When AuSn (Pm-3m) is calculated with DFT-PBEsol (remark: doubtful), the average band velocity magnitude at E_F is 12.84 10⁵ m/s.
When HfRh4In2Si (P4/mmm) ((001) plane strained biaxially by +2%) is calculated with r2SCAN+SOC, the N(E) within ~0.2 eV of E_F is 0.570 states/eV per atom and the half-trace of the in-plane stress tensor (compression negative) is 3.201 GPa.
We ran r2SCAN+D3(BJ) on SrMgBi4O8 (Cm) and found that its CBM effective mass is 0.63 mₑ.
When Au6Al (R-3) (pressurized to 15 GPa) is calculated with SevenNet-l3i5 (machine-learned potential), the V/N is 16.3 Å^3/atom.
When CaMgGa2Al (I-4m2) is calculated with DFT-PBEsol, the formation energy is -0.37 eV atom⁻¹.
We ran PET-OMat-S (machine-learned potential) on RbCd4P2Bi (R-3m) (remark: without LO-TO splitting) and found that its maximum zone-center phonon frequency (no LO-TO splitting) is 237 cm⁻¹.
We ran DFT-r2SCAN on Ba2Au2Sn (C2/c) and found that its formation energy is -0.79 eV atom⁻¹.
When MoZrTi2O8 (P422) (at 1.5 GPa) is calculated with DFT-r2SCAN, the V/N is 10.1 Å^3/atom.
We ran DFT-PBEsol on V4Fe2NiPtSn4 (I-4) (constrained to the Nb4Fe2NiPtSn4 lattice) and found that its calculated minimum direct band gap is 0.453 eV.
When monoclinic Ba2BiTaO6 ((010) plane strained biaxially by -3%) is calculated with MACE-MPA-0 (machine-learned potential), the V/N is 15.8 Å^3/atom.
We ran GFN1-xTB (tight binding) on Pd8Ge (I4/mmm) (remark: doubtful: it relaxed to a cell whose proportions differ from the given one's by over 8%; without LO-TO splitting) and found that its maximum zone-center phonon frequency (no LO-TO splitting) is 175 cm⁻¹.
We ran PET-MAD-S 1.6+D3(BJ) (machine-learned potential) on SbS2 (C2/m) and found that its formation energy is -0.34 eV atom⁻¹.
When Mn2PtNi9 (P4/mmm) is calculated with LDA (VWN), the magnetic moment per atom is 0.82 μB per atom.
When GeSn6C (R3m) is calculated with DFT-PBEsol, the formation energy is 0.58 eV atom⁻¹.
We ran r2SCAN-L on ZnPbSi4N2 (P-6m2) and found that its N(E) within ~0.2 eV of E_F is 0.392 states/eV per atom.
When TiV2CrN4 (Cmmm) is calculated with DFT-PBEsol (remark: doubtful), the N(E) within ~0.4 eV of E_F is 0.770 states/eV per atom, the spin polarization near the Fermi level is -4.29 %, the maximum spin magnetic moment on a single atom is 1.697 Bohr magnetons and the configurational energy (P2/m ordering taken as zero) is 9.180 meV per atom.